Within r2SCAN, against HSE06's band edges, interstitial H in TaON in C2/m is found to have a depth of the donor charge transition level from the CBM of 0.25 eV, an energy of the defect's acceptor level (E$_{VBM}$ = 0) of 3.13 eV, a depth of the defect's deepest level from the nearer band edge of 0.25 eV and a formation energy of interstitial H⁺ with the Fermi level at the valence band maximum (H$_2$ gas reference) of -1.43 eV. Ba$_4$InI$_3$ in No. 13 was studied in r2SCAN+rVV10, where its K$_0$ equals 18 GPa. The (121) facet of Mo$_2$C (molybdenum hemicarbide) in No. 60 was studied in r²SCAN, where its surface formation energy equals 2.81 J/m^2. Within r2SCAN+rVV10, YbBi2 in Cmcm is found to have an elongation ratio of the Wulff shape of 1.04, a flatness of the crystal's equilibrium form of 1.11, a largest {hkl} Wulff area fraction of 30 %, an area-weighted mean surface energy from the Wulff construction of 0.673 J/m^2, a ΔE$_f$ (5 nm particle) of -0.496 eV atom⁻¹ and an ECS sphericity of 0.94. YNiAl$_2$(130) surface in No. 63 (spin polarization neglected) was studied in GGA-PBEsol, where its surface formation energy equals 1.62 J/m^2. As measured, Na5P3O10 (C2/c) has a formation enthalpy of -1054 kcal/mol (form II, 298 K). Na$_5$P$_3$O$_{10}$ (sodium triphosphate) in No. 15 was studied in r²SCAN, where its formation enthalpy equals -2.42 eV atom⁻¹. A Fe interstitial in akimotoite (magnesium metasilicate) was studied in r²SCAN, where its binding energy of an extra iron atom to the host lattice equals -7.80 eV, its volume occupied by a single inserted Fe atom equals 15.3 Å³ and its change in total magnetic moment of the cell on adding one Fe atom equals 2 μB. Within r²SCAN, BaAg$_4$Ga$_2$(111) surface in No. 65 is found to have a vacuum work function of 3.51 eV. ScIr$_7$ in No. 225 was studied in r²SCAN, where its magnetization M equals 0.00 Bohr magnetons per atom. Zr3ZnO in Cmcm was studied in r2SCAN, harmonic, where its r2SCAN-calculated lowest optical vibrational frequency at Γ (minus sign for imaginary modes) equals 103 cm-1, its frequency of the top phonon branch at Γ at the r2SCAN level, ignoring LO-TO splitting equals 428 cm-1, its ω$_{min}$ at cell-doubling q-points (r2SCAN, negative if imaginary) equals 58 cm-1, its frequency of the leading phonon instability in r²SCAN (negative, 0 if no mode is unstable) equals 0 cm-1, its phonon cutoff frequency from r2SCAN equals 428 cm-1 and its r²SCAN mean phonon frequency equals 209 cm-1. The (110) surface of PtAu3Ga8 in Pm-3m was studied in the study of adsorption in HSE06+D4 (starting from r2SCAN's structures), where its E$_{ads}$ of CO (HSE06+D4) equals -1.10 eV. Within r2SCAN+rVV10, ZrCoGa$_5$ in No. 123 is found to have a shear modulus G of 67 GPa and a Young's modulus E of 170 GPa. Within r²SCAN, Sc$_2$Ta$_2$C$_3$(31$\bar{1}$) surface in No. 12 (remark: on (31−1), with the saddle 0.26 eV below the gas) is found to have a r2SCAN E$_{act}$ for surface dissociation of NH$_3$ (gas-phase initial state) of 0.00 eV. Ba$_8$Sr$_8$Ti$_{15}$SnO$_{48}$ in No. 107 was studied in r2SCANh, where its computed band gap with SOC equals 3.16 eV, its crystallographic density D$_x$ equals 5.70 g/cc and its energy relative to the most stable decomposition products equals 6 meV atom⁻¹. The (31-3) surface of K2Cu4S3 in C2/m was studied in r²SCAN (remark: perhaps lowered by a distortion), where its surface formation energy equals 0.36 J/m^2. Ga$_2$Al$_3$O$_8$ in No. 12 was studied in GGA-PBEsol, where its magnetization M equals 0.08 Bohr magnetons per atom. Within HSE, Zn$_4$Fe$_4$Rh$_3$RuO$_{16}$ in No. 12 is found to have a V/N of 10.8 A^3/atom. Within RPBE, SmIrIn$_2$(010) surface in No. 63 is found to have an E$_{ad}$ of H using RPBE of -0.17 eV, an OH adsorption energy (RPBE) of -1.19 eV and a relative adsorption energy E$_{ad}$(H) − E$_{ad}$(OH) at the RPBE level of 1.02 eV. As2Se5 in Fdd2 was studied in HSE, where its computed electronic band gap equals 2.39 eV. Fe$_5$Ga$_3$ in No. 65 was studied in r²SCAN, where its crystallographic density D$_x$ equals 7.98 g/cc, its energy relative to the most stable decomposition products equals 27 meV atom⁻¹, its cohesive energy of the solid equals 4.07 eV atom⁻¹ and its N(E$_F$) equals 0.36 per eV per atom. Within r²SCAN, Bi3RuTa12O36 in P1 is found to have a computed electronic band gap of 1.53 eV. Ba$_8$Bi$_5$Te in No. 82 was studied in r2SCAN+rVV10, where its crystallographic density D$_x$ equals 6.39 g/cc, its energy relative to the most stable decomposition products equals 11 meV atom⁻¹, its cohesive energy of the solid equals 3.69 eV atom⁻¹ and its N(E$_F$) equals 0.67 per eV per atom. CrIr$_3$ in No. 221 was studied in r²SCAN, where its shear modulus G equals 220 GPa and its Young's modulus E equals 534 GPa. PrRh2Sn4 in Pnma was studied in r²SCAN, where its formation enthalpy equals -0.66 eV atom⁻¹.